compound & space group & case & functional & remark & ³³S hfcc a$_{iso}$ [MHz] & b(³³S) [A∥ = a + 2b] [MHz] \\
\hline
ZnO & - & Cu-S pair (Cu$_\text{Zn}$–S$_\text{O}$), charge +1, spin 1, about Cs symmetry, nucleus: S with 1 Cu at 2.24 Å and 3 Zn at 2.29 Å, part of the defect, 2.24 Å from the atom with the most spin & PBEsol on HSE06 geometries & another electronic state than HSE06's; the isotropic part lacks core polarization & 18.5 & 13.9 \\
α-quartz SiO2 & P3221 & S on O's site next to a vacancy of Si, charge -1, spin 1/2, about C1 symmetry, nucleus: S with 1 O at 1.63 Å and 1 Si at 2.26 Å, part of the defect and with the most spin & r2SCAN on HSE06 geometries & this charge is never the stable one; the isotropic part lacks core polarization & 94.6 & 63.2 \\
GaAs & - & O-S pair (O$_\text{As}$–S$_\text{As}$), charge +1, spin 1/2, about Cs symmetry, nucleus: S with 4 Ga at 2.44 to 2.50 Å, part of the defect, 2.5 Å from the atom with the most spin & r2SCAN on HSE06 geometries & this charge is never the stable one; the isotropic part lacks core polarization & 27.1 & 4.89 \\
4H-SiC & P6$_3$mc, No. 186 & S-F pair (S$_\text{C}$–F$_\text{i}$), 4H polytype, charge 0, spin 1/2, on the hexagonal site of C, about Cs symmetry, nucleus: S with 4 Si at 2.16 to 2.25 Å and 1 F at 2.26 Å, part of the defect, 2.16 Å from the atom with the most spin & PBEsol on HSE06 geometries & probably depends on the cell's size; a mean over unlike nuclei or directions; the isotropic part lacks core polarization & 51.1 & 1.69 \\
AlN & - & S-vacancy pair (S$_\text{N}$–V$_\text{N}$), charge -1, spin 1/2, about C1 symmetry, nucleus: S with 4 Al at 2.21 to 2.33 Å, part of the defect, 3.46 Å from the atom with the most spin & r2SCAN on HSE06 geometries & the isotropic part lacks core polarization & 5.82 & 0.40 \\
InP & - & S-vacancy pair (S$_\text{P}$–V$_\text{In}$), charge 0, spin 1, about Cs symmetry, nucleus: S with 3 In at 2.54 to 2.55 Å, part of the defect, 4.33 Å from the atom with the most spin & r2SCAN on HSE06 geometries & the ground state is unsure; the isotropic part lacks core polarization & 0.77 & 0.36 \\
monoclinic HfO2 & P21/c & La on Hf's site next to S on O's site, charge 0, spin 1/2, on the O site with 3 Hf at a mean 2.08 Å, about C1 symmetry, nucleus: S with 2 O at 2.32 to 2.55 Å, 3 Hf at 2.45 to 2.74 Å and 1 La at 2.94 Å, part of the defect and with the most spin & PBEsol on HSE06 geometries & this charge is never the stable one; the isotropic part lacks core polarization & 32.0 & 52.4 \\